Calculated properties

ωB97M-V/C-PCM//B3LYP-D4 with no outer waters run on the aqueous equilibrium [VO(OH)3] + C2H5NO2 ⇌ [VO2(C2H4NO2)(H2O)] + H2O, ligand, in any protonation state: glycinate (remark: not checked against measurements, and ωB97M-V/SMD's mean absolute error on binding constants is 8.1 log units) finished: log10 of the equilibrium constant at 25 °C = 2.1
PBE0-D3(BJ)/SMD//B3LYP-D4 with 12 explicit outer waters run on reaction [Zr(OH)₂(H₂O)₆]²⁺ + H₄SiO₄ ⇌ [Zr(H₃SiO₄)(OH)(H₂O)₆]²⁺ + H₂O in aqueous solution, ligand, in any protonation state: silicate (remark: not checked against measurements, and ωB97M-V/SMD's mean absolute error on binding constants is 1.8 log units) finished: log10 of the equilibrium constant at 25 °C = 4.2
PBE0-D3(BJ)/SMD//B3LYP-D4 with no outer waters run on complexation of aqueous [Ge(C₃H₃O₄)(OH)₃] by C₃H₄O₄ to form [Ge(C₃H₂O₄)₂(H₂O)₂] with loss of H₂O, ligand, in any protonation state: malonate (remark: not checked against measurements, and ωB97M-V/SMD's mean absolute error on binding constants is 8.1 log units) finished: log10 of the equilibrium constant at 25 °C = -2.9
ωB97M-V/SMD//B3LYP-D4 with 12 explicit outer waters run on the aqueous equilibrium [TeOF2(OH)3]⁻ + HF ⇌ [TeOF3(OH)2]⁻ + H2O (remark: not checked against measurements, and ωB97M-V/SMD's mean absolute error on binding constants is 1.8 log units) finished: log10 of the equilibrium constant at 25 °C = 2.5, standard Gibbs energy of reaction at 25 °C = -14.5 kJ/mol
ωB97M-V/SMD//B3LYP-D4 with 12 explicit outer waters plus a DLPNO-CCSD(T) correction found without them run on complexation of aqueous [NbO(OH)₃(H₂O)₂] by HF to form [NbOF(OH)₂(H₂O)₂] with loss of H₂O (remark: not checked against measurements, and ωB97M-V/SMD's mean absolute error on binding constants is 1.8 log units) finished: log10 of the equilibrium constant at 25 °C = 6.8
r2SCAN-D4/SMD//B3LYP-D4 with no outer waters and a literature proton hydration energy run on formation of [Ta(HCO₃)(OH)₄(H₂O)] from [TaO(OH)₃(H₂O)₂], HCO₃⁻ and H⁺ in aqueous solution with release of H₂O, ligand, in any protonation state: carbonate (remark: not checked against measurements, and ωB97M-V/SMD's mean absolute error on binding constants is 8.1 log units) finished: log10 of the equilibrium constant at 25 °C = 8.8
ωB97M-V/SMD//B3LYP-D4 with no outer waters run on the aqueous equilibrium [WO4]²⁻ + C3H4O4 ⇌ [WO2(C3H2O4)(OH)2]²⁻, ligand, in any protonation state: malonate (remark: not checked against measurements, and ωB97M-V/SMD's mean absolute error on binding constants is 8.1 log units) finished: log10 of the equilibrium constant at 25 °C = 8.7, standard Gibbs energy of reaction at 25 °C = -49.9 kJ/mol
ωB97M-V/SMD//B3LYP-D4 with 12 explicit outer waters run on complexation of aqueous [TaO(OH)₃(H₂O)₂] by CH₂O₂ to form [Ta(CHO₂)(OH)₄(H₂O)] with loss of H₂O, ligand, in any protonation state: formate (remark: not checked against measurements, and ωB97M-V/SMD's mean absolute error on binding constants is 1.8 log units) finished: log10 of the equilibrium constant at 25 °C = 3.4, standard Gibbs energy of reaction at 25 °C = -19.4 kJ/mol